According to DFT-LDA, ZrN (P63/mmc) has an electronic density of states near the Fermi level (within about 0.2 eV) of 0.273 states/eV per atom.
At the DFT (PBEsol) level, the (111) surface of Mg3Cd (Pm-3m) (12.7 Å film) shows an electronic density of states near the Fermi level (within about 0.2 eV) of 0.463 states/eV per atom.
According to DFT-LDA, a two-dimensional crystal of VBiS2Se2 (Pm, no. 6) (thickness of 2 layers) (remark: doubtful) has an electronic density of states near the Fermi level (within about 0.2 eV) of 0.276 states/eV per atom.
At the PBE+D3(BJ) level, ZrTiNTe2 (R3m, no. 160) shows an electronic density of states near the Fermi level (within about 0.2 eV) of 0.400 states/eV per atom, a VRH shear modulus G of 23.80 GPa, an E_Hill of 63.47 GPa, a C11 of 150.0 GPa, a C12 of 87.13 GPa and a C13 of 23.08 GPa.